Computed values

Within harmonic transition-state theory on rev-vdW-DF2, CCHCHCHCHC_ads → CCHCHCCHC_ads + H_ads on silicon-terminated TiSi2(111) with the C54 structure (remark: this method missed its lab check on barriers; the surface itself rearranges; the barrier may be far too high, as the path may not begin at the reactant's lowest pose) is found to have a decadic logarithm of the forward rate coefficient in s⁻¹ at 200 °C of 1.3, a decadic logarithm of the forward rate coefficient in s⁻¹ at 300 °C of 3.3, a decadic logarithm of the forward rate coefficient in s⁻¹ at 400 °C of 4.7 and a log10 of the reverse rate constant in s⁻¹ at 300 °C, per site at unit coverages of 1.2.
Within harmonic transition-state theory on rev-vdW-DF2, the reaction CCHCHCC* → CCHCHC* + C* on Ru(10-11) (remark: this method missed its lab check on barriers) is found to have a decadic logarithm of the forward rate coefficient in s⁻¹ at 200 °C of 5.2, a decadic logarithm of the forward rate coefficient in s⁻¹ at 300 °C of 6.5, a decadic logarithm of the forward rate coefficient in s⁻¹ at 400 °C of 7.5 and a log10 of the reverse rate constant in s⁻¹ at 300 °C, per site at unit coverages of -3.6.
Within harmonic transition-state theory on RPBE//rev-vdW-DF2, the transfer of one I atom from adsorbed Al(N(CH3)2)I2 to the Al-terminated γ-TiAl(110) surface to leave adsorbed Al(N(CH3)2)I is found to have a decadic logarithm of the forward rate coefficient in s⁻¹ at 200 °C of 12.2, a decadic logarithm of the forward rate coefficient in s⁻¹ at 300 °C of 12.2, a decadic logarithm of the forward rate coefficient in s⁻¹ at 400 °C of 12.2, a log10 of the reverse rate constant in s⁻¹ at 300 °C, per site at unit coverages of 10.4 and a log10 of the reaction probability per incident gas molecule at 300 °C of 0.0.
the surface step Al(C2H5)3Cl* + RhCl2* → Al(C2H5)2Cl* + Rh(C2H5)Cl2* on the Al/Rh-terminated (110) face of RhAl was studied in harmonic transition-state theory on optB88-vdW//rev-vdW-DF2 (remark: the same calculation in rev-vdW-DF2 missed its lab check on barriers; the saddle is only one stage's, and another may be higher; DFT didn't follow the whole path), where its 200 °C forward rate constant per site at unit coverages, log10(k/s⁻¹) equals 5.7, its 300 °C forward rate constant per site at unit coverages, log10(k/s⁻¹) equals 7.1, its 400 °C forward rate constant per site at unit coverages, log10(k/s⁻¹) equals 8.0 and its log10 of the reverse rate constant in s⁻¹ at 300 °C, per site at unit coverages equals 2.5.
Within harmonic transition-state theory on r²SCAN+rVV10//rev-vdW-DF2, the reaction CH3C(N)NCHO* + O* → CH3C(N)NCO* + OH* on the Cu(111) surface (remark: the same calculation in rev-vdW-DF2 missed its lab check on barriers) is found to have a 200 °C forward rate constant per site at unit coverages, log10(k/s⁻¹) of -0.6, a 300 °C forward rate constant per site at unit coverages, log10(k/s⁻¹) of 1.8, a 400 °C forward rate constant per site at unit coverages, log10(k/s⁻¹) of 3.5 and a log10 of the reverse rate constant in s⁻¹ at 300 °C, per site at unit coverages of 0.5.
*AlHI2 → *AlHI + *I over Mo(110) was studied in harmonic transition-state theory on optB88-vdW//rev-vdW-DF2 (remark: the same calculation in rev-vdW-DF2 missed its lab check on barriers; a bond is so stretched that an adsorbate may be little more than its pieces), where its decadic logarithm of the forward rate coefficient in s⁻¹ at 200 °C equals 10.9, its decadic logarithm of the forward rate coefficient in s⁻¹ at 300 °C equals 11.1 and its decadic logarithm of the forward rate coefficient in s⁻¹ at 400 °C equals 11.3.
SiBr2CH3* → SiBrCH3* + Br* on the Si-terminated Mo3Si(110) surface was studied in harmonic transition-state theory on RPBE//rev-vdW-DF2, where its decadic logarithm of the forward rate coefficient in s⁻¹ at 200 °C equals 10.5, its decadic logarithm of the forward rate coefficient in s⁻¹ at 300 °C equals 10.9, its decadic logarithm of the forward rate coefficient in s⁻¹ at 400 °C equals 11.2 and its log10 of the reverse rate constant in s⁻¹ at 300 °C, per site at unit coverages equals 10.5.
SiH4* → SiH3* + H* on Co/Si-terminated CoSi(100) was studied in harmonic transition-state theory on rev-vdW-DF2 (remark: this method missed its lab check on barriers; the saddle has no imaginary mode on a rigid slab; it probably has a faster way to split; the saddle is mainly another motion than the bond's breaking), where its decadic logarithm of the forward rate coefficient in s⁻¹ at 200 °C equals 12.0, its decadic logarithm of the forward rate coefficient in s⁻¹ at 300 °C equals 12.1, its decadic logarithm of the forward rate coefficient in s⁻¹ at 400 °C equals 12.2, its log10 of the reverse rate constant in s⁻¹ at 300 °C, per site at unit coverages equals 9.0 and its log10 of the reaction probability per incident gas molecule at 300 °C equals 0.0.